crystal; space group; case; method; remark; maximum zone-center phonon frequency (no LO-TO splitting) [cm-1]
rhombohedral InGa₅TlSb₇; R3m; -; PET-OMat-S+D3(BJ) (machine-learned potential); without LO-TO splitting; 219
rhombohedral KB₂NbO₆; R3̄; -; r2SCAN; without LO-TO splitting; 1224
C49 hafnium disilicide; -; at p = 4 GPa; PBEsol; without LO-TO splitting; 460
tetragonal WInAl₂; I4/mmm; -; HSE06; without LO-TO splitting; 315